Calculated properties

| crystal | symmetry | system | method | remark | result |
|---|---|---|---|---|---|
| pristine TiN (100) facet | - | N atom (bonded to 3 H, and to Ti of the surface) of intact adsorbed NH3, coverage 0.86 × 10¹⁴ cm⁻² | PBEsol ΔSCF on r2SCAN+rVV10 geometries | not checked against measurements | N 1s CLS relative to N coordinated to 3 H in an isolated NH3 molecule, with the pre-adsorption surface work function added -1.93 eV |
| dissociation of SiI4* into SiI3* and I* on the Si-terminated (112) surface of tetragonal MoSi2 precovered with 7.3 Si/nm² | - | A = 1.24 nm² | r2SCAN+rVV10//rev-vdW-DF2 | the same calculation in rev-vdW-DF2 missed its lab check on clean surfaces' barriers; the search may have missed a lower arrangement of the layer; the clean surface was searched harder than the layer; it binds differently on the clean surface; the clean surface's value is doubtful | change in apparent activation energy relative to the clean surface, both measured from the gas phase 0.89 eV |
| otherwise H-covered Si(001) with a (2×1) reconstruction | - | reaction NH3(g) → NH2* + H* (dissociative adsorption) at the two atoms of one dimer (bare Ge and bare Ge), surface supercell of 2.36 nm² | r2SCAN+rVV10 | - | d(N–Ge) at the TS (bond formed) 1.96 Å; d(H–Ge) at the TS (bond formed) 1.76 Å; d(N–H) at the TS (bond cleaved) 1.52 Å; lower bound on the magnitude of the imaginary frequency at the transition state 1236 1/cm |
| Si(100)-(2×1) slab fully Br-capped at the dimers, one Br per dimer atom | - | etch step (*Si)2SiBr2 + Br(g) → (*Si)SiBr3 + *Si• (Br• breaking the Si-Si back bond; once the site has reacted with 1 Br2), cell area 1.18 nm² | r2SCAN+rVV10 | this method missed its lab check on barriers; a barrierless path may exist; a lower path may exist; includes the strain of a crowded layer; one ligand starts as a bridge to another atom; other bonds change too; semilocal DFT tends to lower or remove radicals' barriers; the saddle covers only part of the step | energy barrier for the back reaction 0.84 eV |
| H_i in a-In-Ga-Zn-O (In:Ga:Zn = 1:3:2) | - | 168-atom supercell, sample 3 | HSE06 + transition-state theory with r2SCAN prefactors | a learned potential made the glass; the activation energy is too high, to judge by measurements | log₁₀ Dq (cm² s⁻¹), q = +1, at 100 °C -24.4; log₁₀ Dq (cm² s⁻¹), q = +1, at 200 °C -19.6; log₁₀ Dq (cm² s⁻¹), q = +1, at 300 °C -16.4; log₁₀ Dq (cm² s⁻¹), q = +1, at 400 °C -14.2 |
| Pt2LaB | P6222 | geometry optimized at the r²SCAN level | r2SCAN + Boltzmann transport with a constant mean free path | this method missed its lab check; a component's sign depends on the scattering that is assumed | low-field Hall coefficient R0 for H ∥ a at T = 295 K 0.858 ×10⁻¹⁰ m³/C; low-field ordinary Hall coefficient RH at 295 K for B ∥ c -20.3 ×10⁻¹⁰ m³/C; ordinary Hall effect (OHE) coefficient averaged over orientations at 295 K (weak field, negative for electrons) -6.19 ×10⁻¹⁰ m³/C |
| substitutional N on a threefold-coordinated Si site with three C neighbors near the 4H-SiC/SiO2 interface (polar faces) | - | 0.8 Å from the SiO2/4H-SiC(0001) Si-face interface (interface 1), on the 4H-SiC side | DFT (r2SCAN) | one site in one model; not checked against measurements | passivation reaction energy (negative if exothermic) exchanging atoms with N2 molecules and Si (Fermi level at mid-gap of 4H-SiC) 2.99 eV |
| α-cristobalite SiO2(101) with 4.9 single silanols per nm² | - | etch step (*O)2SiF2 + H2O(g) + H2O(g) → (*O)SiF2(OH) + *OH + H2O(g) (H2O breaking the Si-O back bond, with a second H2O as the proton's relay; once the site has reacted with 1 HF), 1.63 nm² cell | HSE06-D3(BJ)//r2SCAN+rVV10 with a ωB97M-V cluster correction | r2SCAN+rVV10 missed its lab check on barriers; a higher saddle may lie on the way; the saddle covers only a later part of the step; the saddle covers only part of the step | E_act (adsorbed reactants → TS) 1.03 eV; ETS (relative to separated reactants) -0.32 eV; transition-state energy relative to the adsorbed products 0.42 eV; overall reaction barrier, taken as the greatest climb from any state to a later one on the energy profile including desorption 1.17 eV |
| face-centered cubic iridium | - | substitutional Au impurity | DFT (r2SCAN) | the same calculation in PBEsol missed its lab check | defect relaxation volume 2.9 Å3; biaxial strain coefficient of the formation energy, (111) plane, tensile strain positive -102 meV/%; strain derivative of the defect formation energy under uniaxial tension along [100] -30 meV/% |
| InGaZnO4 in the amorphous phase | - | O atom (neighbours In at 2.07 Å (which has 5 O), Zn at 2.08 Å (4 O), In at 2.12 Å (5 O); 2.0 Å from the defect) at an O vacancy holding one H (charge -1; as H on metal; the missing O was bonded to 3 In and 1 Zn; nearest metals Zn at 1.5 Å, Zn at 1.7 Å, Zn at 1.8 Å, Zn at 2.4 Å and Zn at 3.2 Å) | DFT (r2SCAN) | such values missed their lab check; a learned potential made the glass; metals trap two of the electrons, and in HSE06 such forms are almost never as stable as charge +1; includes a lasting rearrangement of the glass; the sign means little, as η is near 1 | ¹⁷O QCC (C_Q) -2.29 MHz; electric field gradient asymmetry parameter 0.91 |
| gaseous FeOCl⁺ | - | quintet, cation of: chlorooxoiron | ωB97X-D3(BJ) | - | zero-point vibrational energy 0.107 eV |
| GaN (wurtzite), Yb content 16.7% of cation sites | - | zero stress, one Ga40Yb8N48 SQS supercell, coherent switching path through the planar layered-hexagonal structure | DFT (PBEsol) | the same calculation in r2SCAN+rVV10 missed its lab check; real films switch at far lower fields | ideal coercive field from the steepest point of the switching energy profile, forward 29.1 MV/cm; intrinsic coercive field from max. dE/dP along the path, backward switching 29.1 MV/cm |
| pristine NiAl (110) facet | - | Cl atom (bonded to Al, and to Al of the surface; one of 2 alike) of intact adsorbed AlMeCl2, coverage 1.08 × 10¹⁴ cm⁻² | r2SCAN ΔSCF on r2SCAN+rVV10 geometries | not checked against measurements | core-level Cl 2p3/2 binding-energy shift (relative to Cl bonded to Al in gaseous AlMeCl2, after adding the adsorbate-free surface's work function) -2.19 eV; initial-state part of the Cl 2p3/2 shift (relative to Cl bonded to Al in gaseous AlMeCl2, after adding the adsorbate-free surface's work function) 0.53 eV; final-state (screening) part of the Cl 2p3/2 shift (relative to Cl bonded to Al in gaseous AlMeCl2, after adding the adsorbate-free surface's work function) -2.72 eV |
| α-Al2O3 | R-3c | interstitial Au, net spin 0 μB at charge +5 and 1 μB at charge +4 | DFT (r2SCAN) | the same atoms are lower as another defect; one charge is never the lowest (negative U); an unsure charge correction; one charge would lose its carrier to a band; the carrier changes its orbital on the way; from an extrapolated curve; such barriers missed their lab check, and real ones can be far lower | Marcus barrier height for hole trapping at the defect with charge +4 0.60 eV |
| silicon carbide | P63mc | γ-line for a rigid shift of 1/3[-12-10] on the (10-10) plane, slip between the closely spaced atomic planes, d = 0.89 Å | HSE06 on r2SCAN geometries | not checked against measurements | unstable stacking-fault energy, also relaxed sideways 4124 mJ/m² |
| amorphous In-Ga-Zn oxide (In:Ga:Zn = 1:1:2) | - | Zn atom (bonded to 4 O at 1.94 to 2.02 Å) (the lower in coupling of 2 such), defect-free, quenched sample 1 | HSE06 on r2SCAN geometries | such values missed their lab check; a learned potential made the glass | ⁶⁷Zn NQCC (C_Q) -11.2 MHz |